First-principles data

NiMn<sub>2</sub>Fe<sub>2</sub>Se<sub>5</sub> (space group #5) was studied in r2SCAN meta-GGA, where its largest atomic moment equals 4.14 μB, its magnetisation equals 0.00 T, its size of the spin polarisation at Fermi level equals 100 % and its lead of parallel spins over the best other order equals -97 meV per magnetic atom.
Na<sub>3</sub>TaSe<sub>2</sub>S<sub>2</sub> (space group #42) was studied in G0W0 from r²SCAN (with r²SCAN's spin-orbit coupling added), where its theoretical least direct gap by G0W0 with spin-orbit coupling equals 3.33 eV and its theoretical excess of the least direct gap over the band gap by G0W0 with spin-orbit coupling equals 0.00 eV.
Within r2SCAN meta-GGA, Na<sub>4</sub>SrSI<sub>4</sub> (space group #59) is found to have a magnetic moment of 0.0 μB/atom.
GdPtSn (space group #189) was studied in r2SCAN meta-GGA, where its magnetic moment equals 2.4 μB/atom.